Formula & Symmetry & Case & Method & Remark & Result \\
\hline
trigonal In3GaB2Sb6 & #156 & - & r²SCAN & without LO-TO splitting & highest phonon wavenumber at q = 0 (without LO–TO splitting) 568 cm^-1 \\
rhombohedral CaNi4O8 & #166 & - & GGA-PBEsol & - & density of states within about 0.4 eV of the Fermi energy 0.614 states/eV per atom; spin polarization around the Fermi energy 32.28 %; highest spin moment of any atom 1.234 μ_B \\
cubic Cs2AgScBr6 & #225 & - & AM05 & doubtful: it includes the strain energy of another functional's geometry & ΔHf -1.54 eV per atom \\
rhombohedral vanadium diselenide & #160 & pressurized to 1 GPa & r²SCAN+D3(BJ) & - & computed bandgap energy 0.17 eV \\
C54 titanium disilicide & #70 & ε_biax = -2.4% in the (001) plane & r²SCAN & - & distance from Ti to its farthest first-shell neighbor 2.712 Å; lattice strain perpendicular to the (001) planes 0.593 % \\
rhombohedral NaLaSn2O6 & #146 & - & DFT-LDA & doubtful: it includes the strain energy of another functional's geometry & ΔHf -2.44 eV per atom \\
tetragonal Cu2InGaS4 & #82 & [001]–[110] shear strain: +1.8% & GGA-PBEsol & without LO-TO splitting & highest phonon wavenumber at q = 0 (without LO–TO splitting) 340 cm^-1 \\
Mg3Zr2 & R-3m & - & GGA-PBEsol & - & lowest zone-centre optic mode frequency (negative when imaginary) 63.99 cm^-1 \\
rhombohedral ordered SrGa0.5Al0.5 & #160 & - & r²SCAN-L & doubtful: it includes the strain energy of another functional's geometry & ΔHf -0.37 eV per atom \\
orthorhombic Al3PAs2 & #44 & pressurized to 8 GPa & HSE & - & computed bandgap energy 1.96 eV \\
layered LiCoO2 & R-3m & +1.2% uniaxial strain along [1-100] & PBEsol+U & - & E_strain 1.078 meV/atom; uniaxial tensile stress (negative in compression) 4.045 GPa \\
orthorhombic Al2Ga2AsSb3 & #25 & - & GGA-PBEsol & doubtful: the gap is so narrow that the bands may be inverted & orientationally averaged effective hole mass (harmonic average) 0.094 m0 \\